DFT results

We ran HSE06 hybrid DFT on substitutional gold on the aluminum site in wurtzite aluminum nitride (charge +1, spin 3/2, about C3v symmetry, nucleus: Al with 4 N at 1.87 to 1.91 Å, 3.15 Å from the atom with the most spin, mean of 3 alike) (remark: the isotropic part lacks core polarization) and found that its smallest-magnitude principal value of the ²⁷Al hyperfine tensor is -2.32 MHz, its intermediate-magnitude principal component of A(²⁷Al) is -3.53 MHz and its largest-magnitude principal value of the ²⁷Al hyperfine tensor is -3.94 MHz. We ran HSE06 hybrid DFT on substitutional zirconium on the aluminum site paired with substitutional carbon on the oxygen site in α-aluminium oxide (charge 0, spin 1/2, about C1 symmetry, nucleus: Al with 5 O at 1.87 to 2.05 Å and 1 C at 1.92 Å, 1.92 Å from the atom with the most spin) (remark: the isotropic part lacks core polarization) and found that its smallest-magnitude principal value of the ²⁷Al hyperfine tensor is -34.2 MHz, its intermediate-magnitude principal component of A(²⁷Al) is -35.4 MHz and its largest-magnitude principal value of the ²⁷Al hyperfine tensor is -36.3 MHz.